Computed values

Q: What does HSE06+D3(BJ) give for As₄OSSe₄ (space group Cm)?
A: The ΔE_f is -0.2 eV per atom.

Q: What does BEEF-vdW give for Ta3NbAs4Se4 (space group Pm)?
A: The mean density of states in a window of roughly ±0.4 eV centred on E_F is 0.565 states/eV per atom.

Q: What does PBEsol give for In2SbBi (space group I-42d)?
A: The min. optical phonon freq. at Γ (imag. as negative) is 25.86 cm-1.

Q: What does PET-OMat-S+D3(BJ) (machine-learned potential) give for C₆Si₅Sn (space group P3m1) (-2.4% (0001) biaxial strain)?
A: The atomic volume is 11 A^3/atom.

Task: estimate the PBEsol result for ordered CaAl₁.₅Ga₀.₅Te₄ (space group Pm) (remark: without LO-TO splitting).
Answer: highest phonon wavenumber at q = 0 (without LO–TO splitting) 348 cm-1

Task: estimate the LDA result for CuInY (space group P6̄2m).
Answer: ΔE_f -0.5 eV per atom

Q: What does PBEsol give for AlCdNaSSe₃Zn (space group P1)?
A: The static relative permittivity is 9.

Q: What does PBEsol give for MgAgBr3 (space group R-3)?
A: The bulk modulus K is 16 GPa.

Q: What does SG4 give for As₂SiZn (space group R3m)?
A: The mean density of states in a window of roughly ±0.2 eV centred on E_F is 0.155 states/eV per atom and the average band velocity magnitude at E_F is 4.472 10⁵ m/s.

Q: What does PBEsol give for C₃GeSi₄ (space group P4̄3m) (-0.8% (001) biaxial strain)?
A: The min. optical phonon freq. at Γ (imag. as negative) is 196.6 cm-1.

Task: estimate the HSE06 result for AgSbSr (space group P6₃/mmc) (remark: doubtful: differences from other cells or methods may come from unequal k-meshes, smearings or other settings).
Answer: calculated energy band gap 0.5 eV

Task: estimate the PBEsol+D3(BJ) result for ordered Si₀.₅Sn₀.₅ (space group Fmmm) (+1.6% (010) biaxial strain).
Answer: calculated energy band gap 0.0 eV

Task: estimate the r²SCAN result for ordered Cd₀.₇₅Hg₀.₂₅S₀.₂₅Te₀.₇₅ (space group Pm).
Answer: reciprocal of the direction-averaged inverse hole effective mass 0.176 m_0

Task: estimate the rMS-RPBEl result for SeF4 (space group P21).
Answer: calculated energy band gap 4.5 eV

Task: estimate the r²SCAN result for AsAuCa (space group P6̄m2).
Answer: atomic volume 23 A^3/atom

Task: estimate the r²SCAN result for TiP-type CMo (in the MoN lattice).
Answer: average nearest-neighbor distance 2.168 Å and C-site bond length averaged over the 6 nearest neighbours 2.174 Å

Q: What does r²SCAN+D3(BJ) give for Se₆SnTaTi (space group P3m1) (-1% (101̄0) biaxial strain) (remark: without LO-TO splitting)?
A: The highest phonon wavenumber at q = 0 (without LO–TO splitting) is 304 cm-1.

Q: What does HISS give for Al₃Fe₆Si₂V (space group Cmmm) (under uniaxial strain of +1.6% in the [001] direction, other dimensions fixed)?
A: The mean density of states in a window of roughly ±0.4 eV centred on E_F is 0.275 states/eV per atom, the strain energy per atom is 4.075 meV/atom and the applied uniaxial stress (σ > 0 for tension) is 7.364 GPa.

Task: estimate the PBEsol+SOC result for Fe4Ir (space group I4/m) (+3% uniaxial strain along [110]).
Answer: net magnetic moment μ 2.2 μ_B/atom

Q: What does HSEsol give for Al₃HfN₃Zr₅ (space group Cm) (in the HfZr₅Ga₃N₃ lattice)?
A: The mean density of states in a window of roughly ±0.4 eV centred on E_F is 0.302 states/eV per atom.

Task: estimate the r²SCAN result for Ga3AlN2As2 (space group Cm).
Answer: ΔE_f -0.3 eV per atom

Task: estimate the r²SCAN result for Zn5CdTe5Se (space group Cm).
Answer: ΔE_f -0.6 eV per atom

Task: estimate the HSE06 result for Ba₂BiO₆Os (space group R3̄) (+0.75% [11̄00] uniaxial strain) (remark: not the ground state).
Answer: calculated energy band gap 2.1 eV

Task: estimate the vdW-DF-cx result for ordered Al₁.₅Ga₀.₅NAs (space group Amm2).
Answer: atomic volume 16 A^3/atom